When AlN:Fe (8.33 cat%), layered hexagonal structure with the layers fixed flat (fully relaxed, single Al44Fe4N48 SQS) is calculated with r²SCAN+rVV10 (remark: not checked against measurements), the total energy relative to the wurtzite structure is 208.1 meV per formula unit.